First-principles data

- tetragonal Co3 Si5 V1 (space group I-4m2, #119), Pt_Co defect (next to 8 Si), 1 out of 12: LDA D(E) averaged from about 0.4 eV below to about 0.4 eV above EF 0.327 states/eV per atom
- LiTl (space group Pm-3m), (110) surface, 16.9 Å film: PBEsol workfunction 3.59 eV
- trigonal Ir2 Rh1 (10-11) (space group P-3m1, #164), film thickness 11.0 Å: PBEsol workfunction 5.35 eV
- monoclinic As2 Bi1 Sc4 (space group P21/m, #11), Pb_Bi defect, 1 out of 4: r2SCAN unit cell dimension a 3.968 angstrom, b lattice parameter 12.93 angstrom, lattice constant c 6.608 angstrom, average of the 6 shortest interatomic distances from the doping site 3.017 angstrom, volume change per atom -0.106 %
- hexagonal Ga5 Pd1 Sc3 (space group P-62m, #189), Pb_Ga defect (12-fold site), x_Pb = 20%: mTASK D(E) averaged from about 0.4 eV below to about 0.4 eV above EF 0.358 states/eV per atom
- orthorhombic Cu1 La1 O3 (010) (space group Pbcm, #57), film thickness 12.6 Å: PBEsol γ_surf 0.99 J m-2
- LaCuIrGe2 (space group I-4m2), Co substituting for Ir, 1 in 5: MACE-MPA-0 (machine-learned potential) energy of substitution 0.29 eV
- double perovskite MgLa2ZrO6: WC (remark: doubtful: it includes the strain energy of another functional's geometry) formation energy -3.49 eV/atom
- ilmenite-type LiNbO3 (space group R-3, #148), Pb_Nb defect, 1 out of 8: r2SCAN unit cell dimension a 5.250 angstrom, lattice constant c 14.25 angstrom, average of the 6 shortest interatomic distances from the doping site 2.173 angstrom, volume change per atom 1.752 %
- monoclinic Ge1 Si2 Sn3 (space group Cm, #8), neutral Sn_Ge defect (next to 1 Si and 3 Sn), 36-site supercell: B1WC theoretical maximum bandgap in the neighbourhood of the Fermi energy 0.909 eV, theoretical gap between the highest occupied and lowest unoccupied levels 0.909 eV
- triclinic ordered AuAlS0.5Te1.5 (space group P1, #1): HSE12 theoretical VBM–CBM gap 2.11 eV
- orthorhombic Ir2 Ta1 (space group Cmmm, #65): BLYP (remark: doubtful: it includes the strain energy of another functional's geometry) formation energy -0.63 eV/atom
- hexagonal As1 Ta1 (10-10) (space group P63/mmc, #194), film thickness 17.3 Å: LDA (remark: doubtful: it includes the strain energy of another functional's geometry) γ_surf 1.85 J m-2
- orthorhombic O5 Ta2 (space group Cmmm, #65), H_O defect (site 3 of 3), x_H = 20%: AK13 theoretical maximum bandgap in the neighbourhood of the Fermi energy 2.853 eV, theoretical gap between the highest occupied and lowest unoccupied levels 0.000 eV [measured: undoped O5 Ta2 (phase not stated): band gap = 3.85 eV (crystalline)]
- monoclinic Be2 Te3 Zn1 (010) (space group Cc, #9), film thickness 18.3 Å: HSE06 theoretical smallest direct gap 2.864 eV
- monoclinic ordered PbSnSe0.5Te0.25S1.25 (space group Pm, #6): LDA (remark: doubtful: it includes the strain energy of another functional's geometry) ΔH_mix relative to Pb2Sn2SeTe3 (R3m) and Pb2Sn2SeS3 (R3m) 13.68 meV atom⁻¹
- ScTi2Ga4 (space group I4/mmm), (101) surface, 16.6 Å film: PBEsol workfunction 4.51 eV
- B4 Mn1, thin film exposing the (010) face, thickness ≈ 11 Å, C substituted for the outermost B: r2SCAN (remark: doubtful) D(E) averaged from about 0.2 eV below to about 0.2 eV above EF 0.213 states/eV per atom
- YZnSn2 (space group P4/nmm), (100) surface, 4.3 Å film: HSE06 (remark: doubtful: it includes the strain energy of another functional's geometry) γ_surf 0.91 J m-2
- Ca3HfPd4 (space group P4/mmm), neutral Pd vacancy (8-fold site), 32-atom cell: r2SCAN average outward displacement of the defect's nearest neighbors 0.024 angstrom, max. displacement of host atoms 0.029 angstrom
- U2Ru2Sn (space group P4/mbm), (100) surface, 7.5 Å film: MACE-MPA-0 (machine-learned potential) γ_surf 1.55 J m-2
- Hf3Zr2S8Te2, Ti substituting for Zr (next to 6 S) in a sheet, 1 in 4: HISS theoretical maximum bandgap in the neighbourhood of the Fermi energy 0.496 eV, theoretical gap between the highest occupied and lowest unoccupied levels 0.496 eV
- Au1 Cu2 Sn4, thin film exposing the (0001) face, thickness: approx. 9 Å, indexing: ordered cell, substitution: Bi for outermost Sn: r2SCAN (remark: doubtful) workfunction 4.27 eV
- rhombohedral Be4 O7 Se1 (space group R3, #146): PBEsol mean clamped-ion dielectric constant 4.870, direction-averaged n(0) 2.207, birefringence n∥ − n⊥ relative to the optic axis -0.019
- monoclinic Ba3 Bi4 Sc2 (010) (space group C2/m, #12), film thickness 9.9 Å: PBEsol E_vac − E_VBM 3.53 eV
- monoclinic Pt1 Se3 Ta2 Te3 (space group Cm, #8): HSE06 (remark: doubtful: it includes the strain energy of another functional's geometry) formation energy -0.63 eV/atom
- SrCaRhGa (space group R3m), (11-20) surface, 8.5 Å film: PBEsol (remark: doubtful) D(E) averaged from about 0.2 eV below to about 0.2 eV above EF 0.653 states/eV per atom
- orthorhombic S4 Sn1 W1 (space group Pmmn, #59), freestanding sheet, thickness of 3 layers: HISS D(E) averaged from about 0.2 eV below to about 0.2 eV above EF 0.176 states/eV per atom
- orthorhombic ordered Cd0.2Hg0.8S0.2Se0.8 (010) (space group Imm2, #44), film thickness 6.5 Å: HSE12s E_vac − E_VBM 5.83 eV
- cubic Ni4 Pd1 V1 (space group F-43m, #216), Zn_Pd defect, 1 out of 4: PBEsol unit cell dimension a 6.504 angstrom, average of the 16 shortest interatomic distances from the doping site 2.731 angstrom, volume change per atom -0.082 %
- triclinic Al9 Cu1 Ni1 Pt4 (space group P1, #1), neutral Vac_Al defect (site 5 of 9), 45-site supercell: optB88-vdW D(E) averaged from about 0.4 eV below to about 0.4 eV above EF 0.474 states/eV per atom
- orthorhombic Al4 Nb1 Ru1 Ti2 (space group Pmmm, #47), W_Nb defect, 1 out of 4: r2SCAN unit cell dimension a 3.957 angstrom, b lattice parameter 3.952 angstrom, lattice constant c 7.858 angstrom, average of the 12 shortest interatomic distances from the doping site 2.811 angstrom, volume change per atom -0.796 %